DFT results

Pt2Al(100) in Pnma, No. 62, t_film = 5.4 Å; r2SCAN meta-GGA (remark: doubtful: the cells may differ in a second way, such as a distortion that only some of them made, so their differences needn't come from the stated change); surface energy σ 1.90 J m⁻²
CuGeF6 in P-1, No. 2, neutral antisite Cu on the Ge sublattice, 32-atom simulation cell, with respect to the elemental phases; r2SCAN+D3(BJ)-ATM; energy of formation 5.93 eV